We ran r2SCAN+rVV10 on an O atom (bonded to W, and to Ir of the surface) of intact adsorbed WOCl4 on bare Ir(111) (coverage 0.98 per nm²) (remark: partly dissociated, with a bond stretched by over 18%; at best metastable, as a reacted form is lower) and found that its bond distance R(O–W) is 1.77 Å, its r(O_ads–Ir_surf) is 2.08 Å and its height above the topmost non-hydrogen atom of the adsorbate-free surface is 2.1 Å.